First-principles data

formula; symmetry; case; method; remark; result
otherwise H-covered Si(001)-2×1 with rebonded SB steps; -; reaction SiH4(g) → SiH3* + H* (dissociative adsorption) at two neighbouring rebonded atoms at a step's foot (bare Ge and bare Ge), 4.73 nm² cell; rev-vdW-DF2//r2SCAN+rVV10; not checked against measurements; "adsorption energy of the reactant before it reacts (negative values mean binding) -0.45 eV; E_rxn (product vs. separated reactants) -1.83 eV"
GaN(10-10) (initially clean) + 6.1 HCl(ads) per nm²; -; removal of one surface atom as NH3(g), lateral cell area of 0.99 nm²; rev-vdW-DF2//r2SCAN+rVV10; "not checked against measurements; an upper bound"; removal energy at the easiest site found, with any ligands taken from the surface 4.29 eV
Si(100)-(2×1):F with one F per dimer Si atom; -; recoil ejection of F from the surface, kick 50° from the outward normal at a random open azimuth to the F atom, which has 1 F-Si bond to the surface and is outermost, 1.18 nm² cell at 0 K, one trajectory after a recoil of 9.212 eV; r2SCAN molecular dynamics; -; "perpendicular kinetic energy E_⊥ of F at 9.76 fs 2.13 eV; perpendicular kinetic energy E_⊥ of F at 22.88 fs 0.78 eV; perpendicular kinetic energy E_⊥ of F at 44.21 fs 0.55 eV; perpendicular kinetic energy E_⊥ of F at 64.37 fs 0.65 eV; perpendicular kinetic energy E_⊥ of F at 83.08 fs 0.62 eV"
pristine Mo(110) compared to a-SiO2 with a surface OH density of 4.1 per nm²; -; "initial uptake of tetrakis(dimethylamido)molybdenum after the inhibitor acetylacetone (enol) (100 Pa; a layer with a one-molecule gap in each cell wherever it stays), precursor partial pressure 10 Pa"; transition-state theory on optB88-vdW//r2SCAN+rVV10 (no better than guessing on published processes); "r2SCAN+rVV10 missed its lab check on sticking probabilities; first steps on ideal surfaces, not a film's selectivity; one patch of a glass that a learned potential made; the slab has a lower form; this approach missed its lab check on selectivity; uptake on Mo(110) may be too high; uptake on SiO2 may be too high"; "log10[uptake rate on Mo(110) / uptake rate on SiO2] at 150 °C -7.9; log10[uptake rate on Mo(110) / uptake rate on SiO2] at 250 °C -8.2; log10[uptake rate on Mo(110) / uptake rate on SiO2] at 350 °C -8.3"
bare Mo(110); -; "reaction Mo(NMe2)4 → Mo(NMe2)3* + NMe2* (Mo(NMe2)4 = tetrakis(dimethylamido)molybdenum) at a full inhibitor layer of acetylacetone (enol) (bound by Hacac → C5H7O2* + ½ H2; 3.3 per nm²), less one molecule per cell,, 1.54 nm² cell"; optB88-vdW//r2SCAN+rVV10; "not checked against measurements; a structure isn't fully relaxed; from a constrained structure, not a true saddle"; "energy of the transition state with respect to the separated reactants 0.74 eV; reaction barrier from the adsorbed state 1.87 eV; transition-state energy difference between the inhibited and uninhibited surfaces (inhibited − uninhibited, each at its best site) 4.58 eV"
gaseous MoOBr2⁻; -; doublet, anion of: dibromooxomolybdenum; PBE0-D3(BJ)//ωB97X-D3(BJ); -; electronic energy of the quartet relative to the doublet 0.09 eV
gas-phase reaction In(NEt2)3 → InH(NEt2)2 + EtN=CHMe; -; -; transition-state theory on r2SCAN-D4//PBE0-D3(BJ); not checked against measurements; "log10 k∞ (s⁻¹) at 200 °C -1.5; log10 k∞ (s⁻¹) at 300 °C 1.1; log10 k∞ (s⁻¹) at 400 °C 2.9"
bare TiSi2 (C54) (001); -; "reaction [C4H10O3P]H* + Hf(NMe2)4 → [C4H10O3P]Hf(NMe2)3* + HNMe2 (Hf(NMe2)4 = tetrakis(dimethylamido)hafnium) at a full inhibitor layer of butylphosphonic acid (bound by BuPO3H2 → PC4H10O3* + H*; 3.8 per nm²), 1.57 nm² supercell, gas pressure 10 Pa"; transition-state theory on rev-vdW-DF2//r2SCAN+rVV10; "not checked against measurements; from a constrained structure, not a true saddle; other bonds change too; the slab has a lower form; the top may be a constrained point on the way into the layer; with estimated vibrations"; "activation energy for reaction out of the adsorbed state from the Arrhenius equation at 250 °C 0.35 eV; lg(k/s⁻¹) for the reaction starting from the adsorbed state, 250 °C 5.2; log10 of the reverse rate constant in s⁻¹ at 250 °C 7.7; log10 of the reactive sticking probability at 250 °C -8.0"
silicon dangling bond back-bonded to three silicon atoms near the interface of SiO2 with Si(001) (model #3); -; 0.9 Å on the silicon side of interface no. 2; HSE06; one site in one model; "total spin moment in charge state 0 1 Bohr magnetons; Si–Si bond length, the shortest bond of the Si atom, in charge state 0 2.347 Å; intrinsic atomic orbital (IAO) partial charge of Si in charge state 0 -0.02 e; max. Hirshfeld spin per atom (Si, q = 0) 0.57 Bohr magnetons"
CH3C(CH)CH(ads) → CH3CCH(ads) + CH(ads) on Mo3Si(110) with Si termination; -; -; r2SCAN+rVV10//rev-vdW-DF2; the same calculation in rev-vdW-DF2 missed its lab check; E_TS − E_IS, with the adsorbed reactant as initial state 1.17 eV
non-crystalline SiO2 with 4.1 surface OH groups per square nanometer; -; "reaction [C5H13O2Si]* + Mo(CO)6 → [C5H13O2Si]Mo(CO)5* + CO at a full inhibitor layer of trimethoxy(propyl)silane (bound by Si(nPr)(OMe)3 + H* → SiC5H13O2* + CH4O; 2.8 per nm²), less one molecule per cell,, lateral cell area: 1.45 nm²"; HSE06-D3(BJ)//r2SCAN+rVV10; "not checked against measurements; one patch of a glass that a learned potential made; the slab has a lower form"; "energy of the transition state with respect to the separated reactants 0.94 eV; reaction barrier from the adsorbed state 1.69 eV; reaction energy from the separated reactants to the adsorbed products 0.47 eV; ΔE, separated reactants → separated products 0.60 eV"
MnP-type PdSi; Pnma; r2SCAN structure, axes b < a < c; PBEsol + Boltzmann transport with a constant mean free path; the same calculation in r2SCAN missed its lab check; "Hall carrier density at 295 K from the absolute value of the average Hall coefficient 6.43 ×10²² cm⁻³; Hall mobility at 295 K normalized to a 1 nm mean free path 0.700 cm2/V·s"
clean (100)-oriented TiN surface; -; "reaction [C4H9S]* + Ru(PhEt)(Et-chd) → [C4H9S]Ru(PhEt)* + Et-chd (Ru(PhEt)(Et-chd) = (1-ethyl-1,4-cyclohexadiene)(ethylbenzene)ruthenium) at a full inhibitor layer of butanethiol (bound by BuSH → C4H9S* + ½ H2; 5.6 per nm²), less one molecule per cell,, 1.78 nm² supercell, gas pressure 10 Pa"; transition-state theory on r2SCAN+rVV10; "not checked against measurements; from a constrained structure, not a true saddle; its electronic state is in doubt; the final products' energy is unknown; the reference layer relaxed to a lower form; with estimated vibrations"; "log10 of net reaction events per site per second at 150 °C, disregarding competing reactions -44.7; log10 of net reaction events per site per second at 250 °C, disregarding competing reactions -36.4; log10 of net reaction events per site per second at 350 °C, disregarding competing reactions -30.8"
amorphous InGaZnO_x (In/Ga/Zn molar ratio 1/1/2); -; "O atom (bonded to 1 Ga and 2 Zn; 3.20 Å from the defect) at an O vacancy (charge 0; the missing O was bonded to 1 In, 1 Ga and 2 Zn; nearest metals Ga at 1.7 Å, Zn at 1.7 Å, In at 1.8 Å, Zn at 2.3 Å and In at 3.4 Å)"; LAK on r2SCAN geometries; "such values missed their lab check; a learned potential made the glass"; C_Q (e²qQ/h) of ¹⁷O 4.01 MHz
H_i defect in amorphous In-Ga-Zn oxide, cation ratio In:Ga:Zn = 1:1:4; -; H bound to a pair of Zn atoms at distances of 1.73 and 2.02 Å, q = 0, no O closer to H than the one at 2.45 Å; r2SCAN; a learned potential made the glass; net atomic charge of H from Bader analysis -0.16 e
a free-standing (010) film of 4 cation layers cut from non-polar orthorhombic (Pbcn) Hf0.5Zr0.5O2; -; indexed on a 4.9 × 5.7 × 5.2 Å cell, Hf and Zr in alternate planes, bare; r2SCAN+rVV10; not checked against measurements; "surface energy (mean of both faces) 1.59 J m-2; energy measured from that of the bulk P21/c monoclinic structure 771.3 meV per cation; bulk energy difference ΔE, parent phase minus monoclinic (P21/c) phase 131.9 meV per cation; unsigned vacuum potential jump ΔV_vac between opposite faces 0.17 eV"